First-principles data

formula  functional  remark  result
surface reaction MoO(C2H5)Cl3_ads → MoOCl3_ads + C2H5_ads over Mo(110)  RPBE//rev-vdW-DF2  only an estimate, as no saddle converged  activation energy (E_a) relative to the adsorbed reactant state 0.69 eV
dissociation of adsorbed C2H6 into 2 adsorbed CH3 on Ru(0001)  optB88-vdW//rev-vdW-DF2  the same calculation in rev-vdW-DF2 missed its lab check  activation energy (E_a) relative to the adsorbed reactant state 2.17 eV; energy of the activated complex relative to the reactant in the gas phase 1.86 eV